compound, case, theory, average AIM (Bader) charge of O [e]
P21/c monoclinic phase of ZrO2 with Ga dopants at 6.25% of cation sites and charge-neutralizing O vacancies at 1.56% of sites, "coherent with the (001) plane of the polar phase at -3% biaxial strain, in its own most stable orientation, one SQS supercell (Zr30Ga2O63)", r²SCAN+rVV10, -1.33
"polar orthorhombic Hf0.5Zr0.5O2 whose cation sites are 6.25% Gd and 3.12% Ge, with 1.56% of the O sites vacant to compensate", "zero stress, one Zr15Hf14Gd2GeO63 special quasirandom structure (SQS)", r²SCAN+rVV10, -1.36